Crystal; Space group; Case; Functional; Remark; Result; experiment
cubic Cd3Ni; No. 221; -; LDA; -; "average DOS within approximately ±0.2 eV of the Fermi level 0.398 states/eV per atom; average Fermi velocity 8.787 10⁵ m/s; G_H 34.59 GPa; Young's modulus (Voigt–Reuss–Hill average) 94.36 GPa; C11 141.5 GPa; C12 102.7 GPa"; -
ScSb2O4Cl; P4/mmm; -; LAK; -; atomic volume 15 A^3/atom; -
andalusite (Al2SiO5); -; pressurized to 8 GPa; PBEsol; -; "energy at which optical absorption first reaches 10 per micrometre 7.170 eV; power reflection coefficient at 589 nm 6.830 %; refractive index n (λ = 589 nm) 1.708; imaginary part of the refractive index at 589 nm 0.000; refractive index n (λ = 193 nm) 1.953; imaginary part of the refractive index at 193 nm 0.070"; Al2SiO5 (andalusite, Pnnm) at ambient pressure: refractive index 1.64 (at 589 nm, single value)
Ba3In2As2P2; Cm; -; GW (G0W0 from r2SCAN); -; theoretical minimum direct band gap 0.990 eV; -
C30H36Br2N2O4; P-1; at 1 GPa; vdW-DF2; doubtful; m_h* (harmonic average over directions) 2.299 m_e; -
monoclinic Cd3PbS4; No. 8; -; HSE06; -; formation energy from the elements -0.6 eV/atom; -
rhombohedral AlGaIn5P7; No. 160; (0001) in-plane biaxial strain of -1.2%; r²SCAN; -; CBM effective mass 0.13 m_e; -
SrPtAl2; P21/m; on the lattice of SrFeAl2; HSE06; -; theoretical band gap 0.0 eV; -
monoclinic Cu3CaSi2; No. 12; -; SevenNet-0 (machine-learned potential); -; Debye temperature from elastic constants 320.4 K; -
orthorhombic B3N2P; No. 42; -; GFN1-xTB (tight binding); -; atomic volume 12 A^3/atom; -
orthorhombic Nb2CaKO6; No. 65; -; r²SCAN; -; atomic volume 13 A^3/atom; -
Rh2Pd3; R-3m; +1.6% uniaxial strain along [1-100]; r²SCAN; -; "unit-cell parameter a 2.768 Å; c lattice constant 33.29 Å; D_calc 11.98 g/cm^3; average nearest-neighbor distance ⟨d_NN⟩ 2.683 Å; shortest center-to-vertex distance in the Pd coordination polyhedron 2.722 Å; largest Pd–ligand distance in the first coordination shell 2.783 Å"; -
triclinic C10H2CuF12O4; No. 2; pressurized to 1 GPa; HSE06+D3(BJ); -; net spin moment 0.0 μ_B/atom; -
tetragonal Ir2CoFe13; No. 123; -; PBEsol; -; net spin moment 2.2 μ_B/atom; -
tetragonal Hf3SrBa2O9; No. 123; -; HSE06@PBE; -; theoretical minimum direct band gap 5.654 eV; -
rhombohedral Al2MgGeO6; No. 148; -; PBEsol; -; "C13 44.43 GPa; C33 186.3 GPa; C44 47.39 GPa; median optical transition energy 11.61 eV; Voigt-Reuss-Hill Poisson ratio ν_VRH 0.244; polycrystalline P-wave velocity 7.959 km/s"; -